gadolinium copper oxide Gd$_3$CuO$_6$ [P$\bar{1}$, triclinic], (012) face by r2SCAN+U -> surface formation energy 1.16 J/m^2
YMoO3 [Pnma], (001) surface by DFT (r2SCAN) -> surface formation energy 1.65 J/m^2
TlSc(SO4)2 [P-3m1], (0001) surface by r2SCAN+rVV10 (remark: may be polar) -> surface formation energy 0.96 J/m^2
yttrium gallium oxide Y$_4$Ga$_2$O [I4/mmm, tetragonal], (101) face by DFT (r2SCAN) -> surface formation energy 1.11 J/m^2